Computed values

Task: estimate the DFT-r2SCAN result for intermetallic BaRhIrAl<sub>2</sub> (space group I-4m2).
Answer: average volume per atom 21.0 Å3/atom

Q: What does DFT-r2SCAN give for Ba<sub>4</sub>P<sub>2</sub>O (space group Cmce)?
A: The average volume per atom is 31.9 Å3/atom.